DFT results

Calculations on Cl-for-Ni substitution at the Σ9 (221)[1-10] STGB of CsCl-type NiAl (Ni substitutional site, 1.6 Å off the boundary plane, 1 solute/0.74 nm²) with DFT-r2SCAN (remark: not checked against measurements; the solute relaxes over 1 Å off that site) yield a segregation energy from a substitutional site in bulk NiAl (negative if bound) of -0.59 eV.